With r2SCAN+rVV10, we obtain for P42/mnm CrO2(100) on Fm-3m CaSe(100) (remark: this method failed a lab check: work of separation) a work of separation of 0.661 J/m².

Calculations on 2L-ThNBr with r2SCAN+rVV10 yield a work of separation of 0.396 J/m², a shear stiffness of 50.8 GPa/nm and a gap between the layers' outermost nuclei of 2.14 Å.